DFT results

With r²SCAN, we obtain for monoclinic InHg2AgSe2S2 (space group Cm) a theoretical density of 6.500 g/cm^3, a mean nearest-neighbour distance of 2.544 Å, an a of 11.86 Å, a cell length b of 8.526 Å, a c-axis length of 8.552 Å and an angle between the a and c axes of the conventional cell of 90.41 degrees.
Calculations on rhombohedral IrHgF6 (space group R-3) with SevenNet-0 (machine-learned potential) yield an elastic modulus C44 of 12.92 GPa, a ν_VRH of 0.251, a longitudinal wave velocity of the polycrystalline aggregate of 1.775 km/s, a transverse acoustic velocity vT in polycrystalline form of 1.024 km/s and a Debye temperature from elastic constants of 136.5 K.
With r²SCAN, we obtain for TaNbB3 (space group Amm2) (+0.5% uniaxial strain along [010]) a density of states within about 0.2 eV of the Fermi energy of 0.252 states/eV per atom, a strain energy of 0.306 meV/atom and a tension-positive uniaxial stress of 2.022 GPa.
Calculations on trigonal Hf6CO2 (space group P-31m) with PBEsol yield an elastic modulus C33 of 311.3 GPa, an elastic modulus C44 of 75.57 GPa, a ν_VRH of 0.300, a longitudinal wave velocity of the polycrystalline aggregate of 4.663 km/s, a transverse acoustic velocity vT in polycrystalline form of 2.492 km/s and a Debye temperature from elastic constants of 334.2 K.
With PBEsol, we obtain for rhombohedral LuY7C3N (space group R3m) (external pressure of 3 GPa) a mean atomic volume of 20.6 Å³ per atom.
With HSE06, we obtain for hexagonal Ni15Pt (space group P-6m2) (remark: doubtful: it includes the strain energy of another functional's geometry) a formation energy per atom of -0.08 eV per atom.
Calculations on hexagonal Ag3Ni2Y3 (space group P-62m) (+2% (0001) biaxial strain, out-of-plane dimension fixed) with LDA (remark: doubtful: the average over energy may be far from the value at the Fermi level itself, and can even change the other way) yield a density of states within about 0.2 eV of the Fermi energy of 0.738 states/eV per atom.
Calculations on BeZnTe2 (space group Cm) with r²SCAN yield a ΔE vs. Pna21 order of 23.21 meV/atom.
With PBEsol, we obtain for hexagonal MgMoTiC (space group P6_3mc) a formation energy per atom of -0.33 eV per atom.
Calculations on VNbWRu3 (space group P4mm) (+1.6% biaxial strain in the (001) plane) with HSE06 yield a density of states within about 0.2 eV of the Fermi energy of 0.522 states/eV per atom.
Calculations on ScNiO3 (space group Pnma) (spins ferromagnetic) with HSE06 yield a net magnetization of 0.20 μ_B/atom.
With r2SCAN-L, we obtain for rhombohedral PtIrGe2Si2 (space group R-3m) (constrained to the IrNiGe2Si2 lattice) a density of states within about 0.2 eV of the Fermi energy of 0.199 states/eV per atom.